{"formula": "Al2Ni9Mo", "sg": "P4/mmm, No. 123", "xc": "MACE-MPA-0 (machine-learned potential)", "elastic stiffness coefficient c44 [GPa]": 132.7, "Poisson's ratio (Hill)": 0.288}
{"formula": "VTi2WC4", "sg": "R3m, No. 160", "xc": "PET-OMAD-S (machine-learned potential)", "elastic stiffness coefficient c44 [GPa]": 187.9, "Poisson's ratio (Hill)": 0.259, "vL (polycrystal) [km s⁻¹]": 7.768, "polycrystalline transverse sound velocity [km s⁻¹]": 4.430, "Debye temperature from elastic constants [K]": 687.8}
{"formula": "ScAsTe", "sg": "P4/nmm, No. 129", "xc": "PET-MAD-S 1.6 (machine-learned potential)", "elastic stiffness coefficient c44 [GPa]": 32.02, "Poisson's ratio (Hill)": 0.272, "vL (polycrystal) [km s⁻¹]": 4.348, "polycrystalline transverse sound velocity [km s⁻¹]": 2.434, "Debye temperature from elastic constants [K]": 287.5}
{"formula": "ZnIrSr2", "sg": "R3m, No. 160", "xc": "MACE-MPA-0 (machine-learned potential)", "elastic stiffness coefficient c44 [GPa]": 6.29, "Poisson's ratio (Hill)": 0.290}
{"formula": "Ti2CuAl3", "sg": "P3m1", "xc": "EAM (force field)", "elastic stiffness coefficient c44 [GPa]": 18.42, "Poisson's ratio (Hill)": 0.348}
{"formula": "NiCaSi3", "sg": "I4mm, No. 107", "xc": "PET-OMat-S (machine-learned potential)", "elastic stiffness coefficient c44 [GPa]": 59.09, "Poisson's ratio (Hill)": 0.288, "vL (polycrystal) [km s⁻¹]": 6.465, "polycrystalline transverse sound velocity [km s⁻¹]": 3.530, "Debye temperature from elastic constants [K]": 463.2}
{"formula": "AlCuPtTi", "sg": "F-43m, No. 216", "xc": "PBEsol", "elastic stiffness coefficient c44 [GPa]": 98.88, "Poisson's ratio (Hill)": 0.386}
{"formula": "AuAgCs2F6", "sg": "I4/mmm, No. 139", "xc": "SevenNet-l3i5+D3(BJ) (machine-learned potential)", "elastic stiffness coefficient c44 [GPa]": 8.00, "Poisson's ratio (Hill)": 0.300, "vL (polycrystal) [km s⁻¹]": 2.344, "polycrystalline transverse sound velocity [km s⁻¹]": 1.253, "Debye temperature from elastic constants [K]": 154.1}
{"formula": "PdLaAs", "sg": "Cmcm, No. 63", "xc": "SevenNet-0 (machine-learned potential)", "elastic stiffness coefficient c44 [GPa]": 21.47, "Poisson's ratio (Hill)": 0.380, "vL (polycrystal) [km s⁻¹]": 3.903, "polycrystalline transverse sound velocity [km s⁻¹]": 1.719, "Debye temperature from elastic constants [K]": 204.0}
{"formula": "AgAu4Mn", "sg": "P4/mmm, No. 123", "xc": "PBEsol", "remark": "not the ground state", "elastic stiffness coefficient c44 [GPa]": 62.32, "maximum atom-resolved spin moment [μB]": 3.997}
{"formula": "Hf2Ti2VN5", "sg": "R-3m", "xc": "MACE-MPA-0 (machine-learned potential)", "elastic stiffness coefficient c44 [GPa]": 153.7, "Poisson's ratio (Hill)": 0.278}
{"formula": "InAg3LiBa2Ge3", "sg": "P-4m2, No. 115", "xc": "PET-OMat-S (machine-learned potential)", "elastic stiffness coefficient c44 [GPa]": 24.16, "maximum zone-centre vibrational frequency of the computational cell [cm^-1]": 300.0, "energy relative to the composition-weighted average of Ba2LiAg3In4 and Ba2LiAg3Ge4 in their P-4m2 forms [meV atom⁻¹]": -9.175, "Poisson's ratio (Hill)": 0.325, "vL (polycrystal) [km s⁻¹]": 3.358, "polycrystalline transverse sound velocity [km s⁻¹]": 1.710}